delta′-Ti2N in I41/amd, Sr substituting for Ti, 1 in 20 | TM (remark: doubtful: it includes the strain energy of another functional's geometry) | substitution energy E$_{sub}$ 4.25 eV
Ti-Sn compound Ti$_{2}$Sn in P6$_{3}$/mmc, substitutional Si impurity at the Sn site (SiSn), 1 out of 12 | r²SCAN+D3(BJ)+SOC | substitution energy E$_{sub}$ -0.60 eV
CaAg4Al6 in P-6m2, Cd substituting for Ag (9-fold site), 1 in 12 | HSE06 (remark: doubtful: it includes the strain energy of another functional's geometry) | substitution energy E$_{sub}$ 0.93 eV
potassium hexachloromanganate(IV) in Fm-3m, substitutional F impurity at the Cl site (FCl), 1 out of 24 | PBEsol | substitution energy E$_{sub}$ -1.70 eV